Simulation summary

AcTeSe (P4/nmm) (wavelength: 1064, thickness: 10) was studied in DFT (r2SCAN), where its polarization-dependent reflectance difference (1064 nm) equals 72 points.